DFT results

MFM capacitor at V = 0 (film: Pca21 Hf0.5Zr0.5O2 (001), both electrodes: TiN (111) with N termination), 8 cation planes (ordered alloy), rock-salt TiN under strain to fit the film, abrupt single-domain interfaces, polarization taken relative to cubic fluorite, top interface missing 1/2 O per outermost cation, polarized toward the top interface by PBEsol with a finer k-mesh on r2SCAN+rVV10 geometries (remark: not checked against measurements; an electrode reconstructed; an electrode reconstructed in the reference capacitor; includes any change in the interface's reconstruction) -> energy relative to the stoichiometric interface (O2 reference at 0 K, uncorrected) 1.92 eV per O removed
ferroelectric orthorhombic (Pca2_1) Hf0.5Zr0.5O2(001) sandwiched between RuAl(110) electrodes under short-circuit conditions, 8 cation planes thick, ordered alloy, CsCl-type RuAl strained to fit the film, abrupt single-domain model, polarization counted from cubic fluorite, with 1 O removed for each outermost cation at its top interface, polarized toward the top interface by PBEsol with a finer k-mesh on r2SCAN+rVV10 geometries (remark: not checked against measurements; includes any change in the interface's reconstruction) -> energy relative to the stoichiometric interface (O2 reference at 0 K, uncorrected) 3.95 eV per O removed
short-circuited CoSi2/o-Hf0.5Zr0.5O2/CoSi2 heterostructure (polar Pca2_1 phase, Si-terminated electrodes, all layers (001)-oriented), 8 cation planes thick, ordered alloy, fluorite-type CoSi2 strained to fit the film, abrupt single-domain model, polarization counted from cubic fluorite, with 1/2 O removed for each outermost cation at its top interface, polarized toward the top interface by PBEsol on r2SCAN+rVV10 geometries (remark: not checked against measurements; the electrode is strained by up to 5.1%; includes any change in the interface's reconstruction) -> energy relative to the stoichiometric interface (O2 reference at 0 K, uncorrected) 4.51 eV per O removed